DFT results

| compound | space group | system | theory | result |
|---|---|---|---|---|
| HgCu₂GeSSe₃ | Cm | substitutional Zn on the Cu site (Zn_Cu), 1/8 substitution | DFT (PBEsol) | substitution energy -0.17 eV |
| TlAg₂NaSe₂ (112̄0) surface | P3̄m1 | film 11.1 angstroms in thickness | HISS+SOC | valence band maximum below the vacuum level 5.21 eV |